First-principles data

LuAl2N3 (Imm2) by r²SCAN+rVV10 -> conduction-band effective mass 0.48 m0
triclinic Mg₅ZnS₂Se₂Te₂ (P1) by r2SCAN -> ρ 3.462 g/cm³, mean nearest-neighbour distance 2.500 Å, unit-cell edge length a 7.268 Å, unit-cell edge length b 7.269 Å, c-axis lattice parameter 7.335 Å, mean Zn–neighbor distance (4 nearest neighbors) 2.488 Å
trigonal RbKLiRhH₆ (P3m1) by r2SCAN -> ε(0) 6.9
tetragonal CaMgBi (I4/mmm) by PET-OMAD-S (machine-learned potential) -> Voigt–Reuss–Hill shear modulus 22.31 GPa, isotropic Young's modulus in the Voigt–Reuss–Hill (VRH) scheme 56.09 GPa, elastic modulus C11 66.11 GPa, elastic modulus C12 34.49 GPa, elastic modulus C13 16.68 GPa, elastic modulus C33 78.30 GPa
tetragonal SrMoF₆ (I4/m), [110] axis strained uniaxially by +2% by vdW-DF-C09 -> calculated VBM–CBM gap 0.00 eV
tetragonal Y₂AsO₂ (I4/mmm) by HSE12s -> electronic density of states near the Fermi level (within about 0.4 eV) 0.136 states/eV per atom, maximum zone-centre vibrational frequency of the computational cell 656.7 cm-1
orthorhombic S (C222₁) by rVV10 -> calculated direct band gap 1.752 eV
orthorhombic Pt₂AgZn (Pmmm) by r2SCAN -> electronic density of states near the Fermi level (within about 0.2 eV) 0.317 states/eV per atom, mean Fermi speed 8.616 10⁵ m/s, free-carrier plasma energy averaged over all directions 6.904 eV, ⟨ρλ⟩ (orientational average) 10.06 10⁻¹⁶ Ω m²
orthorhombic FeAs₂O (Pmc2₁) by HSE06+D3(BJ) -> magnetic moment 0.00 μB/atom
NaCaP (P4/nmm) by rSCAN -> conduction-band effective mass 0.27 m0
wurtzite GaP (P6₃mc), -0.75% isotropic strain within the (11-20) plane by PBEsol -> strain energy per atom 1.562 meV per atom, mean in-plane stress σ_∥ (positive = tensile) -1.416 GPa
VSn (R-3m) by PBEsol -> E_f 0.27 eV atom⁻¹